First-principles data

| Crystal | Space group | Case | measured | Theory | Result |
|---|---|---|---|---|---|
| CsCl-type TiCo | - | - | - | DFT-LDA | spin moment of Ti 0.00 μB; spin moment of Co 0.00 μB |
| chalcopyrite MgSiP$_2$ | - | - | - | r2SCAN+rVV10 | formation energy -0.52 eV/atom |
| FePS$_3$ | C2/m | after r2SCAN+rVV10 structural relaxation | - | r2SCANh | calculated least direct gap 2.11 eV |
| L21 Co$_2$FeGe | - | - | a = 5.743 Å | HSE06+D3 | lattice constant a 5.648 Å |
| CeWO$_4$Cl | Pc | r2SCAN+U relaxed structure | - | CAM-B3LYP | calculated band gap 6.29 eV |
| BaHo$_2$ZnO$_5$ | Pnma | - | static permittivity = 17.2 (ceramic, at 9.8 GHz) | revPBE+D3 | static dielectric constant 20.5 |
| Tl$_2$Te | C2/c | - | - | PBE+D3 | lattice constant a 15.774 Å; lattice constant b 8.980 Å; lattice constant c 31.248 Å; cell angle β 100.56 degrees |
| δ-TiH$_2$ | Fm$\bar{3}$m | - | a = 4.454 Å (high-temperature form, above 37 C) | r2SCAN0 | lattice constant a 4.371 Å |